Computed values

Calculations on PtS6Br2 in P-1 with r2SCAN+rVV10 yield an energy separation between the two highest valence bands of 0.09 eV. With r2SCAN+rVV10, we obtain for rhombohedral Rb₃K₃CaBr₈ in R3̄m an energy separation between the two highest valence bands of 0.00 eV. With r2SCAN+rVV10, we obtain for triclinic TlZnBr₃ in P1 an energy separation between the two highest valence bands of 0.06 eV. With r2SCAN+rVV10, we obtain for monoclinic K₂ScHCl₆ in C2/m an energy separation between the two highest valence bands of 0.05 eV. Calculations on orthorhombic zinc orthoarsenite in Pbam with r2SCAN meta-GGA yield an energy separation between the two highest valence bands of 0.00 eV. Calculations on cubic Cs₂NaSbBr₆ in Fm3̄m with r2SCAN+rVV10 yield an energy separation between the two highest valence bands of 0.74 eV. With r2SCAN meta-GGA, we obtain for Li4BiRhO6 in C2 an energy separation between the two highest valence bands of 0.03 eV. With r2SCAN+rVV10, we obtain for monoclinic BaLaAlTe₄ in P2₁/m an energy separation between the two highest valence bands of 0.39 eV. Calculations on Rb2AgF3 in C2/c with r2SCAN meta-GGA yield an energy separation between the two highest valence bands of 0.12 eV. With r2SCAN meta-GGA, we obtain for tetragonal Sr₃Ag₂Sc₂O₅S₂ in I4/mmm an energy separation between the two highest valence bands of 0.00 eV. Calculations on rhombohedral Rb₂NaSc₃F₁₂ in R3̄m with r2SCAN meta-GGA yield an energy separation between the two highest valence bands of 0.00 eV. Calculations on C10H13BrO4S in P-1 with r2SCAN+rVV10 yield an energy separation between the two highest valence bands of 0.01 eV. With r2SCAN+rVV10, we obtain for rhombohedral platinum disulfide in R3̄m an energy separation between the two highest valence bands of 0.31 eV. With r2SCAN meta-GGA, we obtain for ScGeSbO6 in P42nm an energy separation between the two highest valence bands of 0.31 eV. With r2SCAN meta-GGA, we obtain for rhombohedral calcium hafnate in R3̄c an energy separation between the two highest valence bands of 0.22 eV. Calculations on InAlS3 in P61 with r2SCAN meta-GGA yield an energy separation between the two highest valence bands of 0.00 eV. Calculations on rhombohedral Cu₃TaSe₃S in R3m with r2SCAN meta-GGA yield an energy separation between the two highest valence bands of 0.02 eV. Calculations on cubic Ag₃(SO₄)Cl in P4̄3m with r2SCAN meta-GGA yield an energy separation between the two highest valence bands of 0.00 eV. With r2SCAN meta-GGA, we obtain for BiTaO4 in C2/c an energy separation between the two highest valence bands of 0.46 eV. With r2SCAN+rVV10, we obtain for monoclinic C₄H₆B₁₂Cs₂I₁₂N₂ in C2/m an energy separation between the two highest valence bands of 0.09 eV. Calculations on Cs2(HF)(HF2)Cl in Fmm2 with r2SCAN meta-GGA yield an energy separation between the two highest valence bands of 0.01 eV. With r2SCAN meta-GGA, we obtain for rhombohedral Sc₃RhO₆ in R3̄ an energy separation between the two highest valence bands of 0.04 eV. With r2SCAN meta-GGA, we obtain for tetragonal Na₂Sm₂Ti₃O₁₀ in I4/mmm an energy separation between the two highest valence bands of 0.00 eV. Calculations on monoclinic Li₅PaSe₅ in C2/m with r2SCAN meta-GGA yield an energy separation between the two highest valence bands of 0.01 eV.